First-principles data

PbZnSe2 (C2/m, monoclinic) by r²SCAN => mean distance from the Zn site to its 6 nearest neighbours 2.804 Å
ZnBi2O4 (C2/m, monoclinic) by HSE06 => mean distance from the Zn site to its 6 nearest neighbours 2.414 Å
BaZnGeS4 (P21/m) by r²SCAN => mean distance from the Zn site to its 6 nearest neighbours 2.590 Å
ZnV2S6 (C2/m, monoclinic) by rev-vdW-DF2 => mean distance from the Zn site to its 6 nearest neighbours 2.488 Å
ordered Zn0.8Hg0.2O (C2/m, monoclinic) by r²SCAN => mean distance from the Zn site to its 6 nearest neighbours 2.184 Å